DFT results

Q: What does DFT-LDA give for TaAsCl (P6̄m2) (P-6m2 order with 0% unlike pairs)?
A: The calculated band gap is 0.00 eV.

Q: What does r2SCAN meta-GGA give for HfRu₂NiSi₄ (hafnium ruthenium nickel silicide) (Pm)?
A: The average DOS within approximately ±0.2 eV of the Fermi level is 0.295 states/eV per atom.

Q: What does DFT (PBE) give for D022 NbPd₃ (-1.6% biaxial strain in the (100) plane)?
A: The average DOS within approximately ±0.2 eV of the Fermi level is 0.492 states/eV per atom, the average Fermi velocity is 4.424 10⁵ m/s, the strain-induced change in total energy is 6.173 meV per atom and the avg. in-plane stress (+ = tension) is -4.050 GPa.

Task: estimate the HSE06@PBE result for ordered Ga₀.₂Al₀.₈P (I4̄).
Answer: calculated band gap 2.36 eV

Task: estimate the mBJ result for MgSnTa₂O₈ (magnesium tin tantalum oxide) (Amm2).
Answer: orientationally averaged effective hole mass (harmonic average) 1.820 m₀

Task: estimate the PBE+D3(BJ) result for Hg3S2Se (I-4m2) (remark: doubtful).
Answer: G_Hill 11.92 GPa, modulus of elasticity (Hill average) 33.28 GPa, C11 76.37 GPa, C12 35.49 GPa, C13 49.17 GPa and C33 61.47 GPa

Q: What does DFT (PBE) give for Cd₂OSe (R3̄m)?
A: The average DOS within approximately ±0.2 eV of the Fermi level is 0.160 states/eV per atom and the average Fermi velocity is 3.130 10⁵ m/s.

Q: What does r2SCAN meta-GGA give for InNaO (P4/mmm) (-2.4% biaxial strain in the (001) plane)?
A: The average DOS within approximately ±0.2 eV of the Fermi level is 0.185 states/eV per atom and the average Fermi velocity is 6.480 10⁵ m/s.

Q: What does DFT (PBEsol) give for MoOs2Al (Fm-3m)?
A: The average DOS within approximately ±0.2 eV of the Fermi level is 0.610 states/eV per atom, the average Fermi velocity is 3.594 10⁵ m/s, the G_Hill is 121.4 GPa, the modulus of elasticity (Hill average) is 321.2 GPa, the C11 is 422.5 GPa and the C12 is 242.1 GPa.

Task: estimate the DFT (PBE) result for AuPSn2O6 (Pmm2) (remark: doubtful).
Answer: average volume per atom 14.0 Å³ per atom

Task: estimate the revTPSS result for intermetallic WMoCuAl₅ (P4/mmm) (-1.6% biaxial strain in the (001) plane) (remark: doubtful).
Answer: average DOS within approximately ±0.2 eV of the Fermi level 0.122 states/eV per atom

Q: What does MACE-MPA-0+D3(BJ) (machine-learned potential) give for Tl2TaNbO6 (P4/mmm) (+2% uniaxial strain along [110])?
A: The average volume per atom is 13.6 Å³ per atom.

Task: estimate the DFT (PBE) result for intermetallic MgMn₆Sn₆ (P6/mmm) (spins alternating (10-11) planes).
Answer: average volume per atom 18.2 Å³ per atom

Q: What does DFT (PBE) give for ordered Sn₀.₄Si₀.₁Ge₀.₅ (Imm2) (-1.5% uniaxial strain along [010])?
A: The average volume per atom is 28.2 Å³ per atom.

Q: What does PBE+D3 give for cubic perovskite KMgH₃ (-0.75% biaxial strain in the (001) plane)?
A: The wavenumber of the lowest-lying optical phonon at the Brillouin zone centre (negative if imaginary) is 179.1 1/cm.

Q: What does DFT (PBEsol) give for AgNa4Cl5 (Immm) (-4.5% biaxial strain in the (001) plane)?
A: The strain-induced change in total energy is 16.08 meV per atom and the avg. in-plane stress (+ = tension) is -2.636 GPa.

Task: estimate the WC result for Nb₃WO₈ (niobium tungsten oxide) (P2/m).
Answer: average DOS within approximately ±0.4 eV of the Fermi level 0.443 states/eV per atom

Task: estimate the SevenNet-0 (machine-learned potential) result for Ru₃NiSi₄ (ruthenium nickel silicide) (Pm) (remark: without LO-TO splitting).
Answer: ω_max(Γ) 376 1/cm

Q: What does r2SCAN meta-GGA give for Li2VF6 (P42/mnm)?
A: The maximum spin magnetic moment on a single atom is 0.970 μB.

Task: estimate the PET-OMat-S (machine-learned potential) result for ordered RuGe₀.₇₅Si₀.₂₅ (R3).
Answer: average volume per atom 14.3 Å³ per atom

Task: estimate the DFT (PBE) result for Ca5Mn2Bi6 (Pbam).
Answer: magnetization M 0.62 μ_B/atom

Q: What does DFT-LDA give for L12 YAl₃?
A: The average DOS within approximately ±0.2 eV of the Fermi level is 0.296 states/eV per atom, the G_Hill is 67.94 GPa, the modulus of elasticity (Hill average) is 160.8 GPa, the C11 is 172.1 GPa, the C12 is 40.97 GPa and the C44 is 69.56 GPa.

Task: estimate the SevenNet-l3i5 (machine-learned potential) result for intermetallic HfRh₃ (Pm3̄m) (-3.6% biaxial strain in the (001) plane, other dimensions held) (remark: without LO-TO splitting).
Answer: ω_max(Γ) 221 1/cm

Task: estimate the DFT (PBEsol) result for YLuSi₂O₇ (C2/m) (-1% biaxial strain in the (100) plane).
Answer: CBM effective mass 0.48 m₀